Calculated properties

Ba2BiInSe5 (Cmc2_1), Mn dopant on an In site (MnIn), in the growth that favours it most by r2SCAN+rVV10 with HSE06 band edges => formation energy ΔEf with the Fermi level at the center of the bandgap 0.05 eV
Ba2YSnO6 (Fm-3m) by DFT (r2SCAN) => spin-wave stiffness 708 meV Å², exchange stiffness parameter 1.8 pJ/m
La2O3 (0001) [P-3m1]/Bi2Te3 (0001) [R-3m] heterointerface by r2SCAN+rVV10 with HSE06 band edges => VBM of La2O3 relative to Bi2Te3 -1.44 eV, CBM of La2O3 relative to Bi2Te3 3.75 eV
CsAu (Cmcm), 197Au Mössbauer parameters by DFT (r2SCAN) => Au quadrupole splitting 2.13 mm/s, gold electric field gradient (Vzz) 18.8 ×10²¹ V/m², Au quadrupolar asymmetry parameter ηQ 0.65
Na3Er2BiS6 (C2/m) by DFT (r2SCAN) (remark: 4f levels left out) => computed Eg^SOC 2.67 eV, computed SOC-corrected minimum direct gap 2.71 eV
Lu2Ru1.25Sn0.75O7 (Fd-3m), randomly mixed alloy by DFT (r2SCAN) => net spin magnetization 0.00 Bohr magnetons per atom
SrMgGe (Pnma), B dopant on a Ge site (BGe) by hybrid DFT (HSE06) => trap level Et − Ev (0/-1) 0.00 eV, trap depth Ec − Et (0/-1) 0.39 eV
MgTi2CoIr2Al2 (P-4m2) by DFT (r2SCAN) => Al quadrupolar asymmetry parameter ηQ 0.47
Na2Ti2Sb2O (I4/mmm) by r2SCAN0 => ΔHf -1.35 eV per atom
Ba3La2PuTe6 (C2/m) by r2SCAN+rVV10 => average partial charge on barium by Bader partitioning 1.30 e, average partial charge on lanthanum by Bader partitioning 1.61 e, average partial charge on plutonium by Bader partitioning 1.39 e, average partial charge on tellurium by Bader partitioning -1.42 e
Zr2Mn3Al (P6_3/mmc) by r2SCAN + SOC => orbital moment of Mn for c-axis magnetisation 0.002 Bohr magnetons, orbital moment μL of Zr with magnetisation parallel to [110] -0.009 Bohr magnetons, orbital moment μL of Mn with magnetisation parallel to [110] 0.003 Bohr magnetons
tetragonal Sr2MgWO6, Sr-on-Mg antisite defect (SrMg), in the growth that favours it most by r2SCAN with HSE06 band edges => formation energy ΔEf with the Fermi level at the center of the bandgap 2.11 eV
Ag2VO2(AsO4) (P-1), O vacancy (Vac_O), site 2i at 0.4 0.62 0.31, in the growth that favours it most by r2SCAN with HSE06 band edges (remark: further charges may be stable) => formation energy ΔEf with the Fermi level at the center of the bandgap 0.70 eV
2D heterostructure BiClTe/In2Se3-oct by r2SCAN+rVV10 with HSE06 band edges => CBM of BiClTe relative to In2Se3-oct 0.717 eV
ScCo2 (P6_3/mmc) by r2SCAN + SOC => orbital moment of Sc for c-axis magnetisation -0.016 Bohr magnetons, Sc orbital moment for magnetization along the a axis -0.016 Bohr magnetons
Sc2AuSi2 (P4/mbm), 197Au Mössbauer parameters by DFT (r2SCAN) => Au quadrupole splitting -0.43 mm/s, gold electric field gradient (Vzz) -4.08 ×10²¹ V/m², Au quadrupolar asymmetry parameter ηQ 0.00